We ran HSE06 on La2Al3Ge [P-6m2, No. 187] (lattice fixed to that of Sr2Al3Ge) and found that its calculated energy gap is 0.00 eV.